First-principles data

1. monoclinic Ca3Fe2Ni4 (space group C2/m): DFT (r2SCAN) resistivity–mean free path product along the worst axis 63.7 ×10⁻¹⁶ Ω m²
2. orthorhombic Mg2AgZn (space group Pmmm): DFT (r2SCAN) resistivity–mean free path product along the worst axis 10.5 ×10⁻¹⁶ Ω m²
3. CuPtS2 (space group Pmna): DFT (r2SCAN) resistivity–mean free path product along the worst axis 35.9 ×10⁻¹⁶ Ω m²
4. monoclinic Pt8Cu2Sb (space group C2/m): DFT (r2SCAN) resistivity–mean free path product along the worst axis 16.5 ×10⁻¹⁶ Ω m²
5. Sr2Pd3InGe4 (space group P-4m2): DFT (r2SCAN) resistivity–mean free path product along the worst axis 25.1 ×10⁻¹⁶ Ω m²
6. tetragonal Sr2CaRh4As3 (space group P-4m2): DFT (r2SCAN) resistivity–mean free path product along the worst axis 32.1 ×10⁻¹⁶ Ω m²
7. tetragonal PdGa5 (space group I4/mcm): DFT (r2SCAN) resistivity–mean free path product along the worst axis 29.0 ×10⁻¹⁶ Ω m²
8. K6PtF12 (space group R-3): DFT (r2SCAN) resistivity–mean free path product along the worst axis 210 ×10⁻¹⁶ Ω m², current spin polarization -100 %
9. orthorhombic MnFe14Co (space group Cmmm): DFT (r2SCAN) resistivity–mean free path product along the worst axis 11.3 ×10⁻¹⁶ Ω m², current spin polarization 65 %
10. hexagonal Mg6PdSb2 (space group P-62m): DFT (r2SCAN) resistivity–mean free path product along the worst axis 20.3 ×10⁻¹⁶ Ω m²
11. tetragonal Sr2Mg4GaSn3 (space group P-4m2): DFT (r2SCAN) resistivity–mean free path product along the worst axis 219 ×10⁻¹⁶ Ω m²